Computed values

glassy ZrO2-Ta2O5 (molar ratio 78:22) was studied in r²SCAN+rVV10 (remark: a learned potential made the glass), where its harmonic heat capacity (500 K) equals 0.445 J/(g K) and its harmonic heat capacity (600 K) equals 0.461 J/(g K).
Within r²SCAN+rVV10, glassy SiO2-MgO (molar ratio 55:45) (remark: a learned potential made the glass) is found to have a harmonic heat capacity (500 K) of 1.02 J/(g K) and a harmonic heat capacity (600 K) of 1.07 J/(g K).